When K4Ba3Bi7O21 (R3) is calculated with r²SCAN+rVV10, for the best-conducting or the mean polarisation, the energy of the lowest plasmon for the best-conducting or the mean polarisation is 1.60 eV. We ran r²SCAN+rVV10, for the best-conducting or the mean polarisation on rhombohedral La$_{8}$Mg$_{2}$P$_{3}$S$_{6}$ (R$\bar{3}$m, no. 166) and found that its energy of the lowest plasmon for the best-conducting or the mean polarisation is 1.93 eV. When tetragonal SrAl$_{4}$ (I4/mmm, no. 139) is calculated with r²SCAN, for the best-conducting or the mean polarisation (remark: above a zero of ε1 at 1.26 eV that is too damped to count), the energy of the lowest plasmon for the best-conducting or the mean polarisation is 12.82 eV. We ran r²SCAN, for the best-conducting or the mean polarisation on trigonal TiRe$_{5}$O$_{18}$ (P$\bar{3}$m1, no. 164) and found that its energy of the lowest plasmon for the best-conducting or the mean polarisation is 1.72 eV. We ran r²SCAN+rVV10, for the best-conducting or the mean polarisation on trigonal zirconium mononitride (P$\bar{3}$m1, no. 164) (remark: above a zero of ε1 at 2.80 eV that is too damped to count) and found that its energy of the lowest plasmon for the best-conducting or the mean polarisation is 14.39 eV. We ran r²SCAN, for the best-conducting or the mean polarisation on trigonal Cu$_{5}$Zn$_{3}$FeS$_{9}$ (P31m, no. 157) (wavelength: 555, thickness: 200) (remark: above a zero of ε1 at 2.02 eV that is too damped to count) and found that its energy of the lowest plasmon for the best-conducting or the mean polarisation is 18.56 eV. We ran r²SCAN, for the best-conducting or the mean polarisation on LiMgGa (P4/nmm) and found that its energy of the lowest plasmon for the best-conducting or the mean polarisation is 12.20 eV. When trigonal Cu$_{2}$AlO$_{2}$ (P$\bar{3}$m1, no. 164) is calculated with r²SCAN, for the best-conducting or the mean polarisation (remark: above a zero of ε1 at 0.40 eV that is too damped to count), the energy of the lowest plasmon for the best-conducting or the mean polarisation is 20.40 eV. When Rb2K4O (P-6m2) is calculated with r²SCAN, for the best-conducting or the mean polarisation, the energy of the lowest plasmon for the best-conducting or the mean polarisation is 2.99 eV. When orthorhombic VRuRh$_{3}$Ir (Amm2, no. 38) is calculated with r²SCAN, for the best-conducting or the mean polarisation, the energy of the lowest plasmon for the best-conducting or the mean polarisation is 9.73 eV. When O3-NaTiO$_{2}$ is calculated with r²SCAN, for the best-conducting or the mean polarisation, the energy of the lowest plasmon for the best-conducting or the mean polarisation is 2.00 eV. When Ta3W2 (I4/mmm) is calculated with r²SCAN+rVV10, for the best-conducting or the mean polarisation (remark: above a zero of ε1 at 1.68 eV that is too damped to count), the energy of the lowest plasmon for the best-conducting or the mean polarisation is 23.79 eV. We ran PBEsol, for the best-conducting or the mean polarisation on tetragonal Ba$_{2}$Pd (P4$_{2}$/mnm, no. 136) (wavelength: 633, thickness: 10) (remark: above a zero of ε1 at 0.27 eV that is too damped to count) and found that its energy of the lowest plasmon for the best-conducting or the mean polarisation is 6.63 eV. We ran r²SCAN, for the best-conducting or the mean polarisation on rutile-type tungsten dioxide and found that its energy of the lowest plasmon for the best-conducting or the mean polarisation is 4.06 eV. When monoclinic Sc$_{17}$Ti$_{18}$N$_{36}$ (C2/m, no. 12) is calculated with r²SCAN, for the best-conducting or the mean polarisation (remark: above a zero of ε1 at 1.80 eV that is too damped to count), the energy of the lowest plasmon for the best-conducting or the mean polarisation is 13.10 eV. We ran r²SCAN, for the best-conducting or the mean polarisation on rhombohedral Ba$_{7}$Bi$_{8}$O$_{24}$ (R32, no. 155) (remark: above a zero of ε1 at 0.53 eV that is too damped to count) and found that its energy of the lowest plasmon for the best-conducting or the mean polarisation is 1.73 eV. We ran r²SCAN, for the best-conducting or the mean polarisation on Ba5C24F8 (P3) (remark: above a zero of ε1 at 1.65 eV that is too damped to count) and found that its energy of the lowest plasmon for the best-conducting or the mean polarisation is 20.21 eV. When Rh3Te4 (P63/mmc) is calculated with r²SCAN, for the best-conducting or the mean polarisation (remark: above a zero of ε1 at 3.28 eV that is too damped to count), the energy of the lowest plasmon for the best-conducting or the mean polarisation is 20.66 eV. When orthorhombic VRuRh$_{6}$Ir (Fmm2, no. 42) is calculated with r²SCAN, for the best-conducting or the mean polarisation, the energy of the lowest plasmon for the best-conducting or the mean polarisation is 9.45 eV. When orthorhombic ScThS$_{3}$ (Cmcm, no. 63) is calculated with r²SCAN, for the best-conducting or the mean polarisation (remark: above a zero of ε1 at 1.38 eV that is too damped to count), the energy of the lowest plasmon for the best-conducting or the mean polarisation is 18.61 eV. We ran r²SCAN+rVV10, for the best-conducting or the mean polarisation on orthorhombic K$_{2}$AgAu$_{2}$ (Cmce, no. 64) and found that its energy of the lowest plasmon for the best-conducting or the mean polarisation is 6.48 eV. When tetragonal TiW$_{6}$Re$_{3}$ (P4/mmm, no. 123) is calculated with r²SCAN, for the best-conducting or the mean polarisation (remark: above a zero of ε1 at 0.45 eV that is too damped to count), the energy of the lowest plasmon for the best-conducting or the mean polarisation is 16.06 eV. We ran r²SCAN, for the best-conducting or the mean polarisation on rhombohedral Hf$_{4}$CN$_{3}$ (R$\bar{3}$m, no. 166) (remark: above a zero of ε1 at 2.86 eV that is too damped to count) and found that its energy of the lowest plasmon for the best-conducting or the mean polarisation is 18.68 eV. We ran r²SCAN, for the best-conducting or the mean polarisation on tetragonal CaLaMg$_{2}$Au$_{3}$Te$_{2}$ (P4/nmm, no. 129) (remark: above a zero of ε1 at 2.71 eV that is too damped to count) and found that its energy of the lowest plasmon for the best-conducting or the mean polarisation is 11.41 eV. When MgTi4O3 (R-3m) is calculated with r²SCAN, for the best-conducting or the mean polarisation (remark: above a zero of ε1 at 0.53 eV that is too damped to count), the energy of the lowest plasmon for the best-conducting or the mean polarisation is 6.64 eV. We ran r²SCAN, for the best-conducting or the mean polarisation on trigonal Mg$_{4}$B$_{2}$O$_{3}$ (P$\bar{3}$m1, no. 164) and found that its energy of the lowest plasmon for the best-conducting or the mean polarisation is 1.12 eV. When hexagonal Na$_{2}$Zn$_{9}$Al$_{8}$ (P6$_{3}$/mmc, no. 194) is calculated with r²SCAN, for the best-conducting or the mean polarisation, the energy of the lowest plasmon for the best-conducting or the mean polarisation is 13.99 eV. We ran r²SCAN+rVV10, for the best-conducting or the mean polarisation on hexagonal Tl$_{3}$TaS$_{2}$ (P$\bar{6}$m2, no. 187) (remark: above a zero of ε1 at 3.73 eV that is too damped to count) and found that its energy of the lowest plasmon for the best-conducting or the mean polarisation is 10.98 eV. When orthorhombic Ta$_{3}$SiC (Cmcm, no. 63) is calculated with r²SCAN, for the best-conducting or the mean polarisation (remark: above a zero of ε1 at 1.30 eV that is too damped to count), the energy of the lowest plasmon for the best-conducting or the mean polarisation is 21.51 eV. When Li2PtIn (P4/nmm) is calculated with r²SCAN, for the best-conducting or the mean polarisation, the energy of the lowest plasmon for the best-conducting or the mean polarisation is 11.58 eV. When IrTe2 (Pnnm) is calculated with r²SCAN, for the best-conducting or the mean polarisation (remark: above a zero of ε1 at 1.22 eV that is too damped to count), the energy of the lowest plasmon for the best-conducting or the mean polarisation is 20.33 eV. When rhombohedral Hf$_{2}$Mn$_{3}$Ir (R$\bar{3}$m, no. 166) is calculated with r²SCAN, for the best-conducting or the mean polarisation (remark: above a zero of ε1 at 0.11 eV that is too damped to count), the energy of the lowest plasmon for the best-conducting or the mean polarisation is 16.04 eV.